- second transition state in the aqueous cleavage of the Si-Si bond of SiH2(OH)-SiH2F (a cluster model of silicon) by water, 3 further explicit waters, in pure water, associative path; at this point: Si-Si breaks and 2 H transfers: B3LYP-D4/C-PCM r(Si–Si_leaving) 3.070 angstrom, magnitude of the unstable-mode frequency 111 cm⁻¹
- the second transition state in the aqueous cleavage of the Si-Si bond of Si(SiH3)(CH3)(OH)-SiH3 (a cluster model of silicon with carbon) by F⁻, 3 further explicit waters, etchant at 1 mol/L, associative path; at this point: Si-Si breaks: B3LYP-D4/C-PCM r(Si–Si_leaving) 3.269 angstrom, magnitude of the unstable-mode frequency 87 cm⁻¹
- first intermediate in the aqueous oxidation of the Si-Si bond of SiF3-SiH3 (a cluster model of silicon) by H2O2, 3 further explicit waters, etchant at 1 mol/L, multistep oxidation; at this point: adduct: B3LYP-D4/C-PCM r(Si–Si_leaving) 2.348 angstrom, length of the new Si-O bond 1.993 angstrom, angle θ between the newly formed bond and the bond to the leaving group (LG) 87 deg
- the third transition state in the aqueous cleavage of the Si-Si bond of Si(OH)3-SiH3 (a cluster model of silicon) by water (helped by NH3), 3 further explicit waters, etchant at 1 mol/L, associative path; at this point: H transfer: B3LYP-D4/C-PCM r(Si–Si_leaving) 4.062 angstrom, magnitude of the unstable-mode frequency 1043 cm⁻¹
- the fourth transition state in the aqueous cleavage of the Si-Si bond of SiH2F-SiH3 (a cluster model of silicon) by F⁻, 3 further explicit waters, etchant at 1 mol/L, associative path; at this point: 2 H transfers: B3LYP-D4/C-PCM r(Si–Si_leaving) 6.056 angstrom, magnitude of the unstable-mode frequency 650 cm⁻¹
- first transition state in the aqueous cleavage of the Si-Si bond of SiH2(OH)-Si(OH)3 (a cluster model of silicon) by F⁻, 3 further explicit waters, etchant at 1 mol/L, associative path; at this point: Si-F forms: B3LYP-D4/C-PCM (remark: the vibrations don't confirm a saddle) r(Si–Si_leaving) 2.365 angstrom, magnitude of the unstable-mode frequency 30 cm⁻¹, d(Si–F) of the forming bond 3.210 angstrom, attack angle relative to the bond to the leaving group 87 deg
- first intermediate in the aqueous cleavage of the Si-Si bond of SiH2(OH)-Si(OH)3 (a cluster model of silicon) by HF, 3 further explicit waters, etchant at 1 mol/L, associative path; at this point: adduct: B3LYP-D4/C-PCM r(Si–Si_leaving) 2.348 angstrom, length of the new Si-F bond 2.036 angstrom, angle θ between the newly formed bond and the bond to the leaving group (LG) 87 deg
- the first transition state in the aqueous oxidation of the Si-Si bond of Si(SiH3)(SnH3)(OH)-SiH3 (a cluster model of SiGeSn) by peracetic acid, 3 further explicit waters, etchant at 1 mol/L, multistep oxidation; at this point: Si-O forms and 2 H transfers: B3LYP-D4/C-PCM r(Si–Si_leaving) 2.350 angstrom, magnitude of the unstable-mode frequency 114 cm⁻¹, d(Si–O) of the forming bond 2.093 angstrom, attack angle relative to the bond to the leaving group 85 deg